Simulation summary

Task: estimate the MPB, on r2SCAN with the gap of HSE06 result for MgZn4Be3Te8 (P-4, tetragonal).
Answer: minimum waveguide pitch (two guides, λ = 633 nm) 613 nm

Q: What does MPB, on r2SCAN with the gap of HSE06 give for ilmenite-type TiSnO3 (R-3)?
A: The minimum waveguide pitch (two guides, λ = 633 nm) is 795 nm.

Task: estimate the MPB, on r2SCAN with the gap of HSE06 result for MgZnAl2Sb2Te2 (Pmn21).
Answer: minimum waveguide pitch (two guides, λ = 633 nm) 514 nm

Q: What does MPB, on r2SCAN with the gap of HSE06 give for BaAgSeF (P4/nmm, tetragonal)?
A: The minimum waveguide pitch (two guides, λ = 633 nm) is 761 nm.

Task: estimate the MPB, on r2SCAN with the gap of HSE06 result for AgNbO3 (R3c).
Answer: minimum waveguide pitch (two guides, λ = 633 nm) 746 nm